Calculated properties

| compound | space group | system | lab value | method | surface energy [J/m²] |
|---|---|---|---|---|---|
| hcp Co | - | (0001) facet, film thickness 8.0 Å | Co (β (HCP), P63/mmc): mean surface energy = 2.1 J/m² | MACE-MPA-0 (machine-learned potential) | 2.27 |
| monoclinic Bi2 Pb2 Te5 | Cm, No. 8 | (010) facet, film thickness 12.7 Å | - | PBEsol | 0.19 |